Computed values

| crystal | symmetry | system | method | remark | result |
|---|---|---|---|---|---|
| kesterite Cu2ZnSnSe4 | I-4 | -2.25% biaxial strain in the (001) plane | r²SCAN | - | energy relative to the unstrained cell 5.826 meV/atom; mean in-plane stress, positive in tension -1.792 GPa |
| Li2FeNi3O8 | R-3m | +1.5% uniaxial strain along [0001] | GGA-PBEsol | doubtful | energy relative to the unstrained cell 1.304 meV/atom; uniaxial stress, positive in tension 3.322 GPa |
| In2Ga4As5Sb | P3m1 | [11-20] axis strained uniaxially by +2% | r²SCAN | - | energy relative to the unstrained cell 2.769 meV/atom; uniaxial stress, positive in tension 1.761 GPa |
| MnGeO4 | Cmmm | +4.5% shear strain between [001] and [010] | MACE-MPA-0 (machine-learned potential) | - | energy relative to the unstrained cell 8.527 meV/atom; shear stress 6.356 GPa |
| Pt4GeSi3 | Pmc2_1 | [010] axis strained uniaxially by -2% | GGA-PBE | - | energy relative to the unstrained cell 3.356 meV/atom; uniaxial stress, positive in tension -3.208 GPa |
| In8P3As5 | Pm | -1% equibiaxial strain in (001) | PET-OMat-S+D3(BJ) (machine-learned potential) | - | energy relative to the unstrained cell 2.036 meV/atom; mean in-plane stress, positive in tension -1.214 GPa |
| ZnCd3O4 | P-43m | +1% equibiaxial strain in (111) | DFT-LDA | - | energy relative to the unstrained cell 1.372 meV/atom; mean in-plane stress, positive in tension 1.516 GPa |
| Ta | Im-3m | -1% biaxial strain in the (001) plane | spline MEAM (force field) | - | energy relative to the unstrained cell 2.747 meV/atom; mean in-plane stress, positive in tension -2.437 GPa |
| InGaAl2O6 | R3 | [1-100] axis strained uniaxially by +4.5% | GGA-PBE | - | energy relative to the unstrained cell 15.38 meV/atom; uniaxial stress, positive in tension 10.43 GPa |
| indium(III) nitride (InN) | - | +0.5% equibiaxial strain in (11-20) | GGA-PBEsol | - | energy relative to the unstrained cell 0.455 meV/atom; mean in-plane stress, positive in tension 1.075 GPa |
| cubic AlLaO3 | Pm-3m | +1% uniaxial strain along [110] | DFT-LDA | - | energy relative to the unstrained cell 1.094 meV/atom; uniaxial stress, positive in tension 3.681 GPa; hole mass (harmonic mean over directions) 0.883 m_e |
| SnGe2SiO8 | C2/m | +1.5% equibiaxial strain in (001) | MACE-MPA-0 (machine-learned potential) | - | energy relative to the unstrained cell 5.194 meV/atom; mean in-plane stress, positive in tension 5.519 GPa |
| MnFe4Co3 | Cmm2 | -0.75% equibiaxial strain in (001) | MEAM (force field) | - | energy relative to the unstrained cell 1.384 meV/atom; mean in-plane stress, positive in tension -2.606 GPa |
| BiSbSeTe2 | C2/m | +0.8% equibiaxial strain in (100) | rev-vdW-DF2 | - | energy relative to the unstrained cell 0.766 meV/atom; mean in-plane stress, positive in tension 0.543 GPa |
| Pt4Zn3Ga3 | P2/m | (001) in-plane biaxial strain of +2.4%, no out-of-plane cell relaxation | PET-OMAD-S (machine-learned potential) | - | energy relative to the unstrained cell 17.59 meV/atom; mean in-plane stress, positive in tension 6.871 GPa |
| Pb4SSe2Te | C2/m | [010] axis strained uniaxially by +1% | GGA-PBEsol | - | energy relative to the unstrained cell 0.486 meV/atom; uniaxial stress, positive in tension 0.556 GPa |
| perovskite-type rubidium niobate | Amm2 | +1% equibiaxial strain in (001) | PET-MAD-S 1.6 (machine-learned potential) | - | energy relative to the unstrained cell 2.328 meV/atom; mean in-plane stress, positive in tension 2.642 GPa |
| CoNiSi4 | C2/m | -2.4% biaxial strain in the (001) plane, other dimensions held | SevenNet-l3i5 (machine-learned potential) | - | energy relative to the unstrained cell 19.73 meV/atom; mean in-plane stress, positive in tension -10.93 GPa |
| SrCuOS | Pm | [100] axis strained uniaxially by -1% | MACE-MPA-0 (machine-learned potential) | - | energy relative to the unstrained cell 0.324 meV/atom; uniaxial stress, positive in tension -0.554 GPa |
| wurtzite cuprous chloride | - | (0001) in-plane biaxial strain of +3%, no out-of-plane cell relaxation | GGA-PBE | - | energy relative to the unstrained cell 8.348 meV/atom; mean in-plane stress, positive in tension 2.748 GPa |
| Ga4TeSe3 | P3m1 | strained +1.5% in shear between [1-100] and [0001] | PET-OMat-S+D3(BJ) (machine-learned potential) | - | energy relative to the unstrained cell 0.155 meV/atom; shear stress 0.131 GPa |
| Rb2Se3 | Cmc2_1 | under uniaxial strain of -2.25% in the [010] direction, other dimensions fixed | GGA-PBEsol | - | energy relative to the unstrained cell 1.594 meV/atom; uniaxial stress, positive in tension -0.684 GPa |
| Cd2AsBr | P3m1 | +0.5% equibiaxial strain in (0001) | MACE-MPA-0+D3(BJ) (machine-learned potential) | - | energy relative to the unstrained cell 0.354 meV/atom; mean in-plane stress, positive in tension 0.357 GPa |
| GaAl2N3 | P63mc | +3.6% shear strain between [1-100] and [0001] | PET-MAD-S 1.6 (machine-learned potential) | - | energy relative to the unstrained cell 4.539 meV/atom; shear stress 3.817 GPa |